Calculated properties

Compound	Symmetry	Case	Theory	Remark	Surface energy [J/m²]
MgBeSn2P4 (103) surface	I-4	-	r2SCAN	may be polar	0.91
murchisite (Cr5S6)	-	(0001) slab	r2SCAN	-	0.76
Pr2PdGa7 (110) surface	P-4m2	-	PBEsol	-	1.04
CaSn2Sb2 (001) surface	Cmcm	-	r²SCAN+rVV10	-	0.48
TaRh2	Pnma	(210) surface	r2SCAN	-	2.40
TmLu2Fe9 (11-26) surface	R-3m	-	r2SCAN	-	1.90
BaAl2Sb2O7 (10-14) surface	R32	-	r2SCAN	perhaps lowered by a distortion	0.90
Zr2Ir3In2	R3m	(11-20) surface	r2SCAN	-	1.69
Ti2ReHg (100) surface	Fm-3m	-	r²SCAN+rVV10	-	2.44
Ba2RhAu (0001) surface	P63/mmc	-	r²SCAN+rVV10	-	0.29
Nb3Te4	P63/m	(10-10) surface	r²SCAN+rVV10	-	0.66
Hf5Al3C (21-32) surface	P63/mcm	-	r2SCAN	-	2.14
ThFe2Al10 (001) surface	Cmcm	-	r2SCAN	-	1.33
TiCr2	Fd-3m	(100) surface, no spin	r2SCAN	-	3.26
Mg2AsN3 (010) surface	Cmc21	-	r²SCAN+rVV10	-	1.68
Ag2GaAlTe4	I-4	(101) surface	r2SCAN	-	0.30